[DFT (r2SCAN)] Ag3Zr2F14 (space group C2/m): enthalpy of formation = -2.75 eV/atom
[DFT (r2SCAN)] GdFeO3-type BiMnO3: enthalpy of formation = -1.66 eV/atom
[DFT (r2SCAN)] Fe3Al2Si3 (space group P-1): enthalpy of formation = -0.29 eV/atom
[r2SCAN+rVV10] InSe3 (space group P1): enthalpy of formation = -0.36 eV/atom